{"compound": "non-crystalline InGaZnO4 formed by cooling at 3 kelvin per picosecond", "system": "Zn atom (neighbours O at 1.92, 1.97, 1.97 and 2.12 Å; nearest metal Ga at 2.84 Å; 5.42 Å from the defect) at an O vacancy holding two H (charge +1; as H2; the missing O was bonded to 1 In, 1 Ga and 1 Zn; nearest metals In at 2.1 Å, Zn at 2.4 Å, Zn at 2.9 Å, Ga at 3.0 Å and Ga at 3.2 Å)", "method": "r2SCAN", "remark": "not checked against measurements; a learned potential made the glass; it may ionize in a larger cell; the isotropic part lacks core polarization; this form is never the stable one in HSE06", "isotropic ⁶⁷Zn hyperfine coupling [MHz]": 12.1, "principal ⁶⁷Zn hyperfine value (smallest in size) [MHz]": 11.6, "principal ⁶⁷Zn hyperfine value (middle in size) [MHz]": 11.9, "principal ⁶⁷Zn hyperfine value (largest in size) [MHz]": 12.8}